Calculations on Li₄Ni₃Pd₃Nb₂O₁₆ (Cm) with r2SCAN+U yield a formation energy of -1.73 eV atom⁻¹. Calculations on the strontium lanthanum vanadium oxide SrLaVO₄ (Cc) with r²SCAN yield a formation energy of -3.22 eV atom⁻¹. Calculations on the lithium scandium gallium hydride LiSc₂GaH₂ (P6₃/mmc) with GGA-PBEsol yield a formation energy of -0.35 eV atom⁻¹. With r2SCAN+U, we obtain for AgNiFeTiO₅ (Pmn2₁) a formation energy of -1.85 eV atom⁻¹. With r2SCAN+rVV10, we obtain for BiVSiO₆ (P2₁/c) a formation energy of -2.35 eV atom⁻¹. With r²SCAN, we obtain for Nb3Pd4C3 (P-3) a formation energy of -0.25 eV atom⁻¹. Calculations on the lanthanum rhodium boride LaRhB (Cmmm) with r²SCAN yield a formation energy of -0.70 eV atom⁻¹. Calculations on the lithium silver fluoride Li₂AgF₆ (P4₂/mnm) with PBE0 yield a formation energy of -1.79 eV atom⁻¹. With r2SCAN+U, we obtain for Fe₂OF₄ (P2₁/c) a formation energy of -2.38 eV atom⁻¹. With r2SCAN+rVV10, we obtain for Ca₄HfSi₄O₁₄·5H₂O (P1) a formation energy of -2.44 eV atom⁻¹. With GGA-PBEsol, we obtain for NiPd6Te (Fm-3m) a formation energy of -0.07 eV atom⁻¹. Calculations on the lanthanum zinc nickel sulfide La₂ZnNiS₆ (Pmc2₁) with r2SCAN+rVV10 yield a formation energy of -1.46 eV atom⁻¹. With r²SCAN, we obtain for NaZnBi6 (P21/m) a formation energy of -0.07 eV atom⁻¹. With r2SCAN+U, we obtain for the copper iron oxide Cu₃Fe₂O₆ (Im3̄m) a formation energy of -1.10 eV atom⁻¹. Calculations on FeBSe₃ (P3̄m1) with r2SCAN+rVV10 yield a formation energy of -0.13 eV atom⁻¹. Calculations on VWCr₂ intermetallic (F4̄3m) with r²SCAN yield a formation energy of 0.10 eV atom⁻¹. With r²SCAN, we obtain for Cu2ZrO3 (I4/mmm) a formation energy of -1.85 eV atom⁻¹. With r²SCAN, we obtain for the magnesium zinc oxide MgZn₂O₃ (I4/mmm) a formation energy of -2.02 eV atom⁻¹. Calculations on the lanthanum silver antimonide LaAg₃Sb₂ (P4/nmm) with r2SCAN+rVV10 yield a formation energy of -0.56 eV atom⁻¹. Calculations on Ca2ZnO3 (Cmc21) with r²SCAN yield a formation energy of -2.60 eV atom⁻¹. With r²SCAN, we obtain for Cr₆PdGa₄ intermetallic (Cmc2₁) a formation energy of -0.09 eV atom⁻¹. Calculations on Nb3WC4 (R-3m) with r²SCAN yield a formation energy of -0.37 eV atom⁻¹. Calculations on IrSF (Pnma) with r2SCAN+rVV10 yield a formation energy of -0.94 eV atom⁻¹. With r²SCAN, we obtain for GdCo intermetallic (R3̄m) a formation energy of -0.08 eV atom⁻¹.